When Ba8 Hf3 O24 Sb4 (Cmmm) (ion: Cu, by: interstitial, directions: 1) is calculated with r2SCAN (on a learned potential's structures, which DFT didn't relax again where its forces were small, with any size correction from that potential's own relaxations), the migration barrier for interstitial Cu along the easiest path is 3.41 eV.

We ran r2SCAN (on a learned potential's structures, which DFT didn't relax again where its forces were small, with any size correction from that potential's own relaxations) on monoclinic Gd2O3 and found that its migration barrier for interstitial Cu along the easiest path is 0.31 eV.

We ran r2SCAN (on a learned potential's structures, which DFT didn't relax again where its forces were small, with any size correction from that potential's own relaxations) on Ca1 O3 Sn1 (Pnma) and found that its migration barrier for interstitial Cu along the easiest path is 0.53 eV.

We ran r2SCAN (on a learned potential's structures, which DFT didn't relax again where its forces were small, with any size correction from that potential's own relaxations) on Ba3Rh2O9 (P63/mmc) (ion: Cu, by: interstitial, directions: 1) and found that its migration barrier for interstitial Cu along the easiest path is 2.71 eV.

When Nd1 O4 Pa1 (R-3m) is calculated with r2SCAN (on a learned potential's structures, which DFT didn't relax again where its forces were small, with any size correction from that potential's own relaxations), the migration barrier for interstitial Cu along the easiest path is 1.91 eV.

When Mg3 Mn3 O16 V4 (R32) (ion: Cu, by: interstitial, directions: 1) is calculated with r2SCAN+U (on a learned potential's structures, which DFT didn't relax again where its forces were small, with any size correction from that potential's own relaxations), the migration barrier for interstitial Cu along the easiest path is 2.20 eV.

We ran r2SCAN (on a learned potential's structures, which DFT didn't relax again where its forces were small, with any size correction from that potential's own relaxations) on Ce1 O4 Th1 (R-3m) and found that its migration barrier for interstitial Cu along the easiest path is 1.84 eV.

When Ge1 Mg1 N2 (I-42d) (ion: Cu, by: interstitial, directions: 1) is calculated with r2SCAN (on a learned potential's structures, which DFT didn't relax again where its forces were small, with any size correction from that potential's own relaxations), the migration barrier for interstitial Cu along the easiest path is 0.92 eV.

We ran r2SCAN (on a learned potential's structures, which DFT didn't relax again where its forces were small, with any size correction from that potential's own relaxations) on gamma-Ca2GeO4 and found that its migration barrier for interstitial Cu along the easiest path is 0.39 eV.

When Hf2 N1 O5 Ta1 (P2_1/c) (ion: Cu, by: interstitial, directions: 1) is calculated with r2SCAN (on a learned potential's structures, which DFT didn't relax again where its forces were small, with any size correction from that potential's own relaxations), the migration barrier for interstitial Cu along the easiest path is 2.36 eV.

When Ba3 O7 Si2 (P2_1/c) (ion: Cu, by: interstitial, directions: 1) is calculated with r2SCAN (on a learned potential's structures, which DFT didn't relax again where its forces were small, with any size correction from that potential's own relaxations), the migration barrier for interstitial Cu along the easiest path is 1.18 eV.

When C1 Si1 (Pbca) (ion: Cu, by: interstitial, directions: 1) is calculated with r2SCAN (on a learned potential's structures, which DFT didn't relax again where its forces were small, with any size correction from that potential's own relaxations), the migration barrier for interstitial Cu along the easiest path is 1.51 eV.

When Ce1 O8 Th3 (R-3m) is calculated with r2SCAN (on a learned potential's structures, which DFT didn't relax again where its forces were small, with any size correction from that potential's own relaxations) (remark: here with no correction for the supercell's size), the migration barrier for interstitial Cu along the easiest path is 2.41 eV.